DFT results

Task: estimate the HSE06 on r²SCAN geometries result for an O atom (bonded to 2 In and 2 Zn at 1.93 to 2.28 Å) in low-density a-InGaZnO4 (ρ = 5.24 g/cm³) (sample 3, generated by quenching, no defect introduced) (remark: such values missed their lab check; a learned potential made the glass).
Answer: quadrupole coupling C_Q of ¹⁷O -2.36 MHz

Task: estimate the r²SCAN with semicore states result for an O atom (bonded to 1 In and 2 Ga at 1.81 to 2.11 Å) in non-crystalline In–Ga–Zn oxide with [In]:[Ga]:[Zn] = 3:1:1 (sample 3, generated by quenching, no defect introduced) (remark: such values missed their lab check; a learned potential made the glass).
Answer: quadrupole coupling C_Q of ¹⁷O 4.91 MHz

Task: estimate the HSE06 on r²SCAN geometries result for an O atom (bonded to 2 Ga and 1 Zn; 3.83 Å from the defect) at an O vacancy holding two H (charge 0; as two H on metals; the missing O was bonded to 2 In and 2 Zn; nearest metals Zn at 2.1 Å, Zn at 2.2 Å, In at 2.2 Å, In at 2.5 Å and Zn at 3.5 Å) in non-crystalline In–Ga–Zn oxide with [In]:[Ga]:[Zn] = 1:1:2 (remark: such values missed their lab check; a learned potential made the glass).
Answer: quadrupole coupling C_Q of ¹⁷O 6.21 MHz

Task: estimate the HSE06 on r²SCAN geometries result for an O atom (of a hydroxyl; neighbours In at 2.14 Å (which has 6 O), In at 2.31 Å (6 O), In at 2.46 Å (6 O); H at 0.977 Å; 0.98 Å from the defect) at interstitial H (charge +1; as a hydroxyl; nearest metals In at 2.6 Å, In at 2.7 Å, In at 2.8 Å, Ga at 2.8 Å and In at 2.9 Å) in amorphous In-Ga-Zn oxide (In:Ga:Zn = 3:1:2) (remark: such values missed their lab check; a learned potential made the glass).
Answer: quadrupole coupling C_Q of ¹⁷O -5.46 MHz and field-gradient asymmetry η 0.55

Task: estimate the HSE06 on r²SCAN geometries result for an O atom (bonded to 2 In and 2 Zn; to 1 In and 3 Zn without the defect; 2.62 Å from the defect) at an O vacancy (charge +2; the missing O was bonded to 2 In and 2 Zn; nearest metals In at 2.2 Å, Zn at 2.5 Å, Zn at 2.5 Å, In at 2.7 Å and In at 3.2 Å) in amorphous InZnO_x (In/Zn = 1/3) (remark: such values missed their lab check; a learned potential made the glass).
Answer: quadrupole coupling C_Q of ¹⁷O 3.66 MHz

Task: estimate the r²SCAN with semicore states result for an O atom (bonded to 1 In and 2 Ga at 1.93 to 2.18 Å) in amorphous InGaO_x (In/Ga = 1/1) (sample 1, generated by quenching, no defect introduced) (remark: such values missed their lab check; a learned potential made the glass).
Answer: quadrupole coupling C_Q of ¹⁷O 4.87 MHz

Q: What does DFT-r2SCAN give for an O atom (bonded to 2 In, 1 Ga and 1 Zn; 2.50 Å from the defect) at interstitial H (charge -1; as H on metal; nearest metals Zn at 1.7 Å, Ga at 1.7 Å, Zn at 2.8 Å, Zn at 2.9 Å and Ga at 3.1 Å) in amorphous In-Ga-Zn oxide (In:Ga:Zn = 5:1:3) (remark: such values missed their lab check; a learned potential made the glass; usually not the lowest form at this charge; includes a lasting rearrangement of the glass)?
A: The quadrupole coupling C_Q of ¹⁷O is -2.62 MHz and the field-gradient asymmetry η is 0.58.

Q: What does HSE06 on r²SCAN geometries give for an O atom (bonded to 4 In at 2.12 to 2.21 Å) in non-crystalline In–Ga–Zn oxide with [In]:[Ga]:[Zn] = 5:1:6 (sample 2, generated by quenching, no defect introduced) (remark: such values missed their lab check; a learned potential made the glass)?
A: The quadrupole coupling C_Q of ¹⁷O is 1.99 MHz.

Task: estimate the HSE06 on r²SCAN geometries result for an O atom (bonded to 4 In; 3.62 Å from the defect) at interstitial H (charge +1; as a hydroxyl; nearest metals In at 2.6 Å, In at 2.6 Å, In at 2.8 Å, In at 2.8 Å and In at 3.5 Å) in amorphous In2O3 (remark: such values missed their lab check; a learned potential made the glass).
Answer: quadrupole coupling C_Q of ¹⁷O 2.26 MHz

Task: estimate the LAK on r²SCAN geometries result for an O atom (bonded to 3 Ga at 1.79 to 1.90 Å) in amorphous Ga2O3 (sample 1, generated by quenching, no defect introduced) (remark: such values missed their lab check; a learned potential made the glass).
Answer: quadrupole coupling C_Q of ¹⁷O 4.81 MHz

Task: estimate the HSE06 on r²SCAN geometries result for an O atom (bonded to 2 In and 2 Ga; 3.69 Å from the defect) at an O vacancy (charge 0; the missing O was bonded to 3 In and 1 Zn; nearest metals In at 1.7 Å, In at 2.1 Å, Zn at 2.3 Å, In at 2.4 Å and Zn at 3.3 Å) in non-crystalline In–Ga–Zn oxide with [In]:[Ga]:[Zn] = 4:1:1 (remark: such values missed their lab check; a learned potential made the glass; it may ionize in a larger cell).
Answer: quadrupole coupling C_Q of ¹⁷O 3.76 MHz

Task: estimate the DFT-r2SCAN result for an O atom (bonded to 3 In at 2.08 to 2.26 Å) in amorphous InGaO_x (In/Ga = 2/1) (sample 2, generated by quenching, no defect introduced) (remark: such values missed their lab check; a learned potential made the glass).
Answer: quadrupole coupling C_Q of ¹⁷O 5.23 MHz and field-gradient asymmetry η 0.42

Q: What does HSE06 on r²SCAN geometries give for an O atom (bonded to 2 Ga and 1 Zn; 2.73 Å from the defect) at an O vacancy holding two H (charge 0; as two H on metals; the missing O was bonded to 1 In, 2 Ga and 1 Zn; nearest metals Zn at 1.9 Å, Ga at 2.0 Å, In at 2.2 Å, Ga at 3.0 Å and Ga at 3.2 Å) in non-crystalline In–Ga–Zn oxide with [In]:[Ga]:[Zn] = 1:2:1 (remark: such values missed their lab check; a learned potential made the glass; includes a lasting rearrangement of the glass)?
A: The quadrupole coupling C_Q of ¹⁷O is 5.20 MHz.

Q: What does LAK on r²SCAN geometries give for an O atom (bonded to 3 In and 1 Ga at 1.86 to 2.37 Å) in non-crystalline In–Ga–Zn oxide with [In]:[Ga]:[Zn] = 2:1:1 (sample 4, generated by quenching, no defect introduced) (remark: such values missed their lab check; a learned potential made the glass; the sign means little, as η is near 1)?
A: The quadrupole coupling C_Q of ¹⁷O is 1.49 MHz.

Q: What does LAK on r²SCAN geometries give for an O atom (bonded to 3 In and 1 Ga; 2.50 Å from the defect) at interstitial H (charge +1; as a hydroxyl; nearest metals Ga at 2.4 Å, Zn at 2.5 Å, In at 2.5 Å, Zn at 2.7 Å and In at 2.7 Å) in non-crystalline In–Ga–Zn oxide with [In]:[Ga]:[Zn] = 4:2:3 (remark: such values missed their lab check; a learned potential made the glass; the sign means little, as η is near 1)?
A: The quadrupole coupling C_Q of ¹⁷O is -2.83 MHz.